Computed values

reaction Ni(CH2CHCH2)(Cp)* → Ni(cyclo[CCHCHCHCH])(CH2CHCH2)* + H* on Al/Ni-terminated NiAl(110) precovered with 12.8 Al per nm², surface cell area 0.94 nm² / r2SCAN+rVV10//rev-vdW-DF2 (remark: this method puts whole depositions too far uphill; the surface itself rearranges; an adsorbate's ring lies on the surface, and has nearly left its metal; an adsorbed state may be short-lived) / reaction energy for separately adsorbed reactants and products: 0.05 eV
SiF* + H* → HF* + Si* on Ir(100) / optB88-vdW//rev-vdW-DF2 (remark: not checked against measurements) / reaction energy for separately adsorbed reactants and products: 2.15 eV
the reaction Rh(acac)(CO)2* + O* → Rh(CO)2* + CH3C(O)2CHC(CH3)O* on Rh(100), acac: acetylacetonate / RPBE//rev-vdW-DF2 (remark: this method puts whole depositions too far uphill) / reaction energy for separately adsorbed reactants and products: 0.50 eV
the reaction CH3Cl* → CH3* + Cl* on Al/Cu-terminated η2-CuAl(001) (axes b < c < a) / RPBE//rev-vdW-DF2 (remark: not checked against measurements) / reaction energy for separately adsorbed reactants and products: -2.19 eV
reaction HCOOH* → HCO* + OH* on Ru(10-15) precovered with 1.2 dmbd per nm², 1.69 nm² cell, dmbd: 2,3-dimethylbutadiene / RPBE//rev-vdW-DF2 (remark: not checked against measurements; an adsorbed state may be short-lived) / reaction energy for separately adsorbed reactants and products: -0.83 eV